reaction Rh(acac)* + O* → Rh(CH3C(O)CHC(CH2)O)* + OH* on Rh(111), acac: acetylacetonate by harmonic transition-state theory on optB88-vdW//rev-vdW-DF2 (remark: the same calculation in rev-vdW-DF2 missed its lab check on barriers; the barrier may be too low, as DFT didn't follow the whole path) → log10 of the forward reaction rate per site in s⁻¹ at unit coverages and 200 °C 1.7, log10 of the forward reaction rate per site in s⁻¹ at unit coverages and 300 °C 3.4, log10 of the forward reaction rate per site in s⁻¹ at unit coverages and 400 °C 4.7, log10 of the reverse rate coefficient in s⁻¹ per surface site at 300 °C, for unit coverages of the reacting species 2.3
surface reaction Al(CH3)F2_ads → Al(CH3)F_ads + F_ads on single-crystal Mo(110) by harmonic transition-state theory on optB88-vdW//rev-vdW-DF2 (remark: the same calculation in rev-vdW-DF2 missed its lab check on barriers) → 200 °C forward rate constant, log10(k/s⁻¹) 7.0, 300 °C forward rate constant, log10(k/s⁻¹) 8.1, 400 °C forward rate constant, log10(k/s⁻¹) 8.8, log10 of the reverse rate coefficient in s⁻¹ per surface site at 300 °C, for unit coverages of the reacting species 11.9, log10 of the reactive sticking probability at 300 °C 0.0
cyclo[C(CH(CH3)2)CH2CH2CH(CH3)CH2CH2]_ad → cyclo[C(CH(CH3)2)CH2CH2CH(CH3)CH2CH]_ad + H_ad on the (10-11) surface of Ru by harmonic transition-state theory on RPBE//rev-vdW-DF2 → 200 °C forward rate constant, log10(k/s⁻¹) 11.9, 300 °C forward rate constant, log10(k/s⁻¹) 12.2, 400 °C forward rate constant, log10(k/s⁻¹) 12.3, log10 of the reverse rate coefficient in s⁻¹ per surface site at 300 °C, for unit coverages of the reacting species 7.5
the reaction Al(C2H5)3Br* → Al(C2H5)2Br* + C2H5* on Al/Sc-terminated Al3Sc(111) by harmonic transition-state theory on RPBE//rev-vdW-DF2 (remark: DFT didn't follow the whole path) → 200 °C forward rate constant, log10(k/s⁻¹) 7.4, 300 °C forward rate constant, log10(k/s⁻¹) 8.1, 400 °C forward rate constant, log10(k/s⁻¹) 8.7, log10 of the reverse rate coefficient in s⁻¹ per surface site at 300 °C, for unit coverages of the reacting species 5.9